First-principles data

formula  symmetry  method  result
In3AsSe3  Cm  r2SCAN+rVV10  rms vibrational amplitude of In in the a direction at 298 K 0.127 angstrom; √⟨u_b²⟩ of In at 298 K 0.127 angstrom; u_rms of In along c at 298 K 0.130 angstrom; rms vibrational amplitude of As in the a direction at 298 K 0.113 angstrom; √⟨u_b²⟩ of As at 298 K 0.124 angstrom; u_rms of As along c at 298 K 0.116 angstrom
AgNi2TeO6  P1  r2SCAN+U  rms vibrational amplitude of Te in the a direction at 298 K 0.056 angstrom; √⟨u_b²⟩ of Te at 298 K 0.057 angstrom; u_rms of Te along c at 298 K 0.058 angstrom; rms vibrational amplitude of O in the a direction at 298 K 0.077 angstrom; √⟨u_b²⟩ of O at 298 K 0.077 angstrom; u_rms of O along c at 298 K 0.080 angstrom
ZnInGaTeSe3  P1  r2SCAN+rVV10  rms vibrational amplitude of Se in the a direction at 298 K 0.110 angstrom; √⟨u_b²⟩ of Se at 298 K 0.111 angstrom; u_rms of Se along c at 298 K 0.104 angstrom
MnRhTiS4  Cm  r²SCAN  rms vibrational amplitude of Mn in the a direction at 298 K 0.097 angstrom; √⟨u_b²⟩ of Mn at 298 K 0.103 angstrom; u_rms of Mn along c at 298 K 0.107 angstrom; rms vibrational amplitude of Rh in the a direction at 298 K 0.081 angstrom; √⟨u_b²⟩ of Rh at 298 K 0.075 angstrom; u_rms of Rh along c at 298 K 0.083 angstrom